First-principles data

Q: What does r²SCAN+rVV10 give for AlCl3 on clean Pt(111) (coverage 0.94 per nm², intact)?
A: The d<sub>min</sub>(Cl_ads-Pt_surf) is 2.47 angstrom, the d<sub>min</sub>(Al_ads-Pt_surf) is 2.40 angstrom and the maximum change in Al–Cl bond length upon adsorption is 0.160 angstrom.